Computed values

With PBEsol on HSE06 geometries, we obtain for the model's 2 Ge atoms bonded to four Si in the Si0.5Ge0.5 in a stack of HfO2/SiO2/strained-Si0.5Ge0.5(001) stack (Si in-plane lattice parameter) (remark: atoms' shifts narrowly missed their lab check; one small model of the interface; the alloy is an ordered stand-in) a mean initial-state Ge 2p binding-energy shift (relative to the mean line inside the Si0.5Ge0.5) of -0.17 eV, a lowest initial-state Ge 2p binding-energy shift (relative to the mean line inside the Si0.5Ge0.5) of -0.26 eV and a highest initial-state Ge 2p binding-energy shift (relative to the mean line inside the Si0.5Ge0.5) of -0.07 eV. With r²SCAN, we obtain for C trapped at a vacancy of Al in Al3Sc in Pm-3m (remark: not checked against measurements) a log10 of the vacancies per host atom needed to trap half of the C (100 °C) of -2.3, a log10 of the vacancies per host atom needed to trap half of the C (400 °C) of -1.6 and a log10 of the vacancies per host atom needed to trap half of the C (800 °C) of -1.3. Calculations on an O atom (bonded to 4 In at 2.14 to 2.33 Å) in In2O3 in the amorphous phase (no defects, quench #4) with HSE06 on r2SCAN geometries (remark: such values missed their lab check; a learned potential made the glass) yield a quadrupole coupling C_Q of ¹⁷O of 2.76 MHz. With ωB97M-V//ωB97X-D3(BJ), we obtain for gaseous CoCl(C2H4) (name: chloro(ethylene)cobalt) (remark: not checked against measurements) an adiabatic ionization energy of 8.20 eV. Calculations on the gas-phase dissociative ionization e⁻ + CF3CH2OH → CF3CHOH + H⁺ + 2 e⁻ (parent molecule: 2,2,2-trifluoroethanol) with B2GP-PLYP-D3(BJ)//ωB97X-D3(BJ) (remark: this method's mean absolute error is over its lab check's limit) yield a thermochemical threshold energy at 0 K of 17.57 eV. With rev-vdW-DF2//r2SCAN+rVV10, we obtain for the etch step *NbBr + *Br → NbBr2(g) (the Nb is an adatom, and takes Br from the terrace) on (110) surface of niobium carrying 0.8 Br per nm² on the terrace (in-plane supercell area: 1.23 nm2) (remark: not checked against measurements; its electronic state is in doubt; the open-shell product is less sure) an overall barrier (largest rise from any state to a later one, desorption included) of 5.77 eV. With r2SCAN+rVV10, we obtain for B-doped wurtzite GaN with B on 4.17% of cation sites (stress-free, Ga46B2N48 SQS supercell, one configuration) (remark: not checked against measurements) a lattice constant a of 3.151 Å and a lattice constant c of 5.134 Å. Calculations on the reaction BHN(C(CH3)(NCH3))(CH3)* → BN(C(CH3)(NCH3))(CH3)* + H* on Co(0001) with harmonic transition-state theory on RPBE//rev-vdW-DF2 yield a log10 of the backward rate constant in s⁻¹ (300 °C, per site at unit coverages) of 2.3. Calculations on the reaction [C4H9S]* + Zr(NMe2)4 → NMe2* + [C4H9S]Zr(NMe2)3 (Zr(NMe2)4 = tetrakis(dimethylamido)zirconium) at a full inhibitor layer of butanethiol (bound by BuSH → C4H9S* + ½ H2; 5.6 per nm²), less one molecule per cell, on clean TiN (100) facet (1.78 nm² periodic slab model) with r2SCAN+rVV10 (remark: not checked against measurements; other bonds change too; the reference layer relaxed to a lower form) yield a reaction energy (from the separated reactants to the adsorbed products) of 1.18 eV and a reaction energy (from the separated reactants to the separated products) of 1.29 eV. With ωB97M-V//ωB97X-D3(BJ), we obtain for gaseous InMe2(OPh) (name: dimethyl(phenoxo)indium) a change in the cation's energy on relaxing from the neutral's geometry of -0.52 eV. Calculations on an isolated Rh⁰–W⁰ atom pair (zero of energy at infinitely separated atoms, lowest electronic state obtained) with scalar-relativistic CCSD(T) (remark: not checked against measurements; lacks spin-orbit coupling, which matters here; less sure, as one determinant describes the pair poorly) yield an interaction energy (2 Å apart) of -2.617 eV. Calculations on a Si dangling bond (backed by one Ge, one O and one Si) near the interface of HfO2/SiO2 on Si0.75Ge0.25(001) strained to Si (0.6 Å into the Si0.75Ge0.25 from interface 1, the upper (001) face of Si0.75Ge0.25 against SiO2, total charge -1, reaction: Si-H + H in a bond of the channel → bare Si + H2) with r²SCAN (remark: one path at one site in one model; the bonds that change differ from those named; an end point may not be fully relaxed; more than one step, with one saddle converged; the path dips below its end; the same calculation in HSE06 missed its lab check) yield a reverse barrier of 1.12 eV. With r²SCAN, we obtain for the (H_i + H_i) complex in zircon-type hafnium(IV) silicate (most stable geometry for each charge state) (remark: not checked against measurements) a transition level above valence band (0/-2) of 4.64 eV, a pressure coefficient of the transition level's height above the valence band (0/-2) of 5 meV/GPa and a pressure coefficient of the transition level's depth below the conduction band (0/-2) of 20 meV/GPa. Calculations on the recoil ejection of SiHCl2 from the surface of H-terminated Si(100)-(2×1) (one H per dimer atom) after addition of 2.5 HCl per nm² (surface-normal impulse toward the vacuum on all of SiHCl2, linked to the slab by 1 Si–Si bond, its Si located 1.08 Å below the uppermost atom, 1.18 nm² cell at 0 K) with r2SCAN+rVV10 on r2SCAN geometries (remark: the same calculation in r2SCAN missed its lab check on differences between elements' cohesive energies) yield a frozen-atom removal energy (to take neutral SiHCl2 far away with every atom frozen) of 3.16 eV. With LAK on r2SCAN geometries, we obtain for Ge (Fd-3m) with Ga on 1.56% of the Ge sites (6.8×10²⁰ cm⁻³) (periodic array of neutral dopants, at the undoped r2SCAN lattice, no spin-orbit coupling, conduction band edge taken at L) (remark: the same calculation in HSE06 missed its lab check) a rise of the absorption edge of 0.550 eV, an optical effective mass of the holes of 0.296 m_e and a unscreened plasma energy of 1.78 eV. Calculations on the reactant complex of the gas-phase ligand exchange ScCl3 + Zn(C2H5)2 → Sc(C2H5)Cl2 + Zn(C2H5)Cl (singlet) with ωB97X-D3(BJ) yield a Sc-Cl distance (bond that the reaction breaks) of 2.34 Å, a Sc-Cl Mayer bond order (bond that the reaction breaks) of 0.90, a Zn-C distance (bond that the reaction breaks) of 2.13 Å, a Zn-C Mayer bond order (bond that the reaction breaks) of 0.54, a Sc-C distance (bond that the reaction forms) of 2.24 Å and a Sc-C Mayer bond order (bond that the reaction forms) of 0.56.